WOSCl (C2), gap: HSE06, wavelength: 589, thickness: 500; r2SCAN+rVV10 with independent particles and HSE06's gap; electronic permittivity by independent particles: 6.57
NaCaAu$_{2}$P$_{2}$ (P$\bar{3}$m1); DFT (r2SCAN); volume: 21.0 Å³ per atom
LiSb3O4Br2 (Amm2); DFT (r2SCAN); formation energy: -1.38 eV per atom
Tl$_{9}$Te$_{7}$ (C2/m), element: Te; DFT (r2SCAN); mean screening shift of Te 3d5/2: 0.18 eV
Cs3OI (P63/mmc); r2SCAN+rVV10; magnetic moment: 0.00 μB per atom
Rb$_{3}$ScP$_{2}$ (Ibam); DFT (r2SCAN); electron effective mass: 0.55 electron masses
zinc phosphorus triselenide (C2/m); HSE06+D3; calculated least direct gap: 2.49 eV; density: 5.08 g/cm³; energy above competing phases: -30 meV/atom
CuZnScF$_{6}$ (R3); DFT (r2SCAN); density: 4.14 g/cm³; cohesive energy: 4.57 eV/atom